Simulation summary

Hf₄N₃ (R3m), Ta in dilute solid solution
functional: r2SCAN
dissolution energy of tantalum: 0.16 eV
tantalum solution energy E_sol at saturation: 0.16 eV
misfit volume of Ta: -2.8 Å³

Co6AlSi (P4/mmm), dilute Ta solute
functional: r2SCAN
dissolution energy of tantalum: -0.41 eV
tantalum solution energy E_sol at saturation: 0.80 eV
misfit volume of Ta: 8.7 Å³